Q: What does GGA-PBEsol give for Re$_{4}$YSi$_{2}$ (space group P4$_{2}$/mnm) (r²SCAN geometry)?
A: The ρλ along the a axis at constant λ is 20.1 ×10⁻¹⁶ Ω m², the ρλ along the c axis at constant λ is 10.1 ×10⁻¹⁶ Ω m² and the ρλ (constant λ, from direction-averaged σ) is 15.1 ×10⁻¹⁶ Ω m².

Task: estimate the GGA-PBEsol result for NiLaBN (space group P4/nmm) (r²SCAN geometry).
Answer: ρλ along the a axis at constant λ 10.1 ×10⁻¹⁶ Ω m², ρλ along the c axis at constant λ 19.6 ×10⁻¹⁶ Ω m² and ρλ (constant λ, from direction-averaged σ) 12.1 ×10⁻¹⁶ Ω m²

Q: What does r²SCAN give for SrMg (space group Pm-3m) (r2SCAN structure)?
A: The ρ₀λ product (constant mean free path approximation) is 14.3 ×10⁻¹⁶ Ω m².

Task: estimate the HSE06 result for In$_{3}$Pd$_{5}$ (space group Pbam) (structure optimized with r2SCAN, axes chosen so that b > a > c).
Answer: ρλ along the a axis at constant λ 17.0 ×10⁻¹⁶ Ω m², resistivity–mean free path product for transport along b, constant-λ approximation 17.0 ×10⁻¹⁶ Ω m², ρλ along the c axis at constant λ 14.4 ×10⁻¹⁶ Ω m² and ρλ (constant λ, from direction-averaged σ) 16.0 ×10⁻¹⁶ Ω m²

Q: What does HSE06 give for CsCl-type AlIr (r²SCAN geometry)?
A: The ρ₀λ product (constant mean free path approximation) is 26.9 ×10⁻¹⁶ Ω m².

Task: estimate the RPBE result for InIrLi$_{2}$ (space group F$\bar{4}$3m) (remark: not checked against measurements).
Answer: ρ₀λ product (constant mean free path approximation) 12.1 ×10⁻¹⁶ Ω m²

Task: estimate the HSE06 result for SnZn$_{5}$La$_{2}$ (space group Cmcm) (crystal structure from r2SCAN, cell edges a, c, b in order of increasing length).
Answer: ρλ along the a axis at constant λ 18.9 ×10⁻¹⁶ Ω m², resistivity–mean free path product for transport along b, constant-λ approximation 51.0 ×10⁻¹⁶ Ω m², ρλ along the c axis at constant λ 27.6 ×10⁻¹⁶ Ω m² and ρλ (constant λ, from direction-averaged σ) 27.6 ×10⁻¹⁶ Ω m²

Q: What does GGA-PBEsol give for Sn$_{4}$As$_{3}$ (space group R$\bar{3}$m) (r²SCAN geometry) (remark: without dispersion, so weakly bound layers or chains may lie too far apart)?
A: The ρλ along the a axis at constant λ is 15.4 ×10⁻¹⁶ Ω m², the ρλ along the c axis at constant λ is 28.0 ×10⁻¹⁶ Ω m² and the ρλ (constant λ, from direction-averaged σ) is 18.1 ×10⁻¹⁶ Ω m².

Task: estimate the GGA-PBEsol result for Sr2Pt2Cd (space group Immm) (r2SCAN structure, axes a < b < c).
Answer: ρλ along the a axis at constant λ 13.3 ×10⁻¹⁶ Ω m², resistivity–mean free path product for transport along b, constant-λ approximation 14.5 ×10⁻¹⁶ Ω m², ρλ along the c axis at constant λ 23.9 ×10⁻¹⁶ Ω m² and ρλ (constant λ, from direction-averaged σ) 16.2 ×10⁻¹⁶ Ω m²

Task: estimate the LAK result for In$_{3}$AgZr$_{5}$ (space group P6$_{3}$/mcm) (r²SCAN geometry).
Answer: ρλ along the a axis at constant λ 32.3 ×10⁻¹⁶ Ω m², ρλ along the c axis at constant λ 9.79 ×10⁻¹⁶ Ω m² and ρλ (constant λ, from direction-averaged σ) 18.3 ×10⁻¹⁶ Ω m²

Q: What does RPBE give for Pd$_{5}$MgP (space group P4/mmm) (remark: not checked against measurements)?
A: The ρλ along the a axis at constant λ is 22.1 ×10⁻¹⁶ Ω m², the ρλ along the c axis at constant λ is 14.5 ×10⁻¹⁶ Ω m² and the direction-averaged ρ₀λ product (constant mean free path approximation) is 18.8 ×10⁻¹⁶ Ω m².

Q: What does HSE06 give for In$_{9}$Ir$_{2}$Ba (space group P6/mmm) (r²SCAN geometry)?
A: The ρλ along the a axis at constant λ is 51.6 ×10⁻¹⁶ Ω m², the ρλ along the c axis at constant λ is 32.2 ×10⁻¹⁶ Ω m² and the ρλ (constant λ, from direction-averaged σ) is 43.0 ×10⁻¹⁶ Ω m².

Q: What does r2SCAN with spin–orbit coupling give for GaPtHf (space group P$\bar{6}$2c) (r²SCAN geometry)?
A: The ρλ along the a axis at constant λ is 100 ×10⁻¹⁶ Ω m², the ρλ along the c axis at constant λ is 24.8 ×10⁻¹⁶ Ω m² and the ρλ (constant λ, from direction-averaged σ) is 49.7 ×10⁻¹⁶ Ω m².

Task: estimate the HSE06 result for L21 AlHfPd$_{2}$ (r²SCAN geometry) (remark: the lattice has imaginary phonons at 295 K in one or more functionals).
Answer: ρ₀λ product (constant mean free path approximation) 11.6 ×10⁻¹⁶ Ω m²

Task: estimate the HSE06 result for Ni$_{13}$Lu$_{4}$C$_{4}$ (space group Cmmm) (structure optimized with r2SCAN, axes chosen so that b > a > c).
Answer: ρλ along the a axis at constant λ 22.6 ×10⁻¹⁶ Ω m², resistivity–mean free path product for transport along b, constant-λ approximation 27.9 ×10⁻¹⁶ Ω m², ρλ along the c axis at constant λ 33.2 ×10⁻¹⁶ Ω m² and ρλ (constant λ, from direction-averaged σ) 27.2 ×10⁻¹⁶ Ω m²

Task: estimate the GGA-PBEsol result for SnPt$_{5}$P (space group P4/mmm) (r²SCAN geometry) (remark: the lattice has imaginary phonons at 295 K in one or more functionals).
Answer: ρλ along the a axis at constant λ 20.1 ×10⁻¹⁶ Ω m², ρλ along the c axis at constant λ 13.8 ×10⁻¹⁶ Ω m² and ρλ (constant λ, from direction-averaged σ) 17.5 ×10⁻¹⁶ Ω m²

Q: What does LAK give for HgHf$_{2}$ (space group I4/mmm) (r²SCAN geometry) (remark: the lattice has imaginary phonons at 295 K in one or more functionals)?
A: The ρλ along the a axis at constant λ is 12.9 ×10⁻¹⁶ Ω m², the ρλ along the c axis at constant λ is 35.8 ×10⁻¹⁶ Ω m² and the ρλ (constant λ, from direction-averaged σ) is 16.4 ×10⁻¹⁶ Ω m².

Task: estimate the HSE06 result for LaPd2Si2 (space group I4/mmm) (r2SCAN structure).
Answer: ρλ along the a axis at constant λ 15.6 ×10⁻¹⁶ Ω m², ρλ along the c axis at constant λ 8.57 ×10⁻¹⁶ Ω m² and ρλ (constant λ, from direction-averaged σ) 12.3 ×10⁻¹⁶ Ω m²

Q: What does RPBE give for CaF2-type Ga$_{2}$Pt (remark: not checked against measurements)?
A: The ρ₀λ product (constant mean free path approximation) is 8.35 ×10⁻¹⁶ Ω m².

Task: estimate the GGA-PBEsol result for Chevrel-phase Mo$_{3}$Se$_{4}$ (r²SCAN geometry).
Answer: ρλ along the a axis at constant λ 55.9 ×10⁻¹⁶ Ω m², ρλ along the c axis at constant λ 82.3 ×10⁻¹⁶ Ω m² and ρλ (constant λ, from direction-averaged σ) 62.6 ×10⁻¹⁶ Ω m²

Q: What does HSE06 give for CsCl-type CdAg (r²SCAN geometry) (remark: the lattice has imaginary phonons at 295 K in one or more functionals)?
A: The ρ₀λ product (constant mean free path approximation) is 9.16 ×10⁻¹⁶ Ω m².

Q: What does HSE06 give for Pb$_{3}$Y (space group Pm$\bar{3}$m) (r²SCAN geometry)?
A: The ρ₀λ product (constant mean free path approximation) is 10.0 ×10⁻¹⁶ Ω m².

Q: What does GGA-PBEsol give for B2 BeNi (r²SCAN geometry) (remark: the lattice has imaginary phonons at 295 K in one or more functionals)?
A: The ρ₀λ product (constant mean free path approximation) is 7.15 ×10⁻¹⁶ Ω m².

Q: What does GGA-PBEsol give for NiLaPO (space group P4/nmm) (r²SCAN geometry)?
A: The ρλ along the a axis at constant λ is 11.3 ×10⁻¹⁶ Ω m², the ρλ along the c axis at constant λ is 1510 ×10⁻¹⁶ Ω m² and the ρλ (constant λ, from direction-averaged σ) is 16.8 ×10⁻¹⁶ Ω m².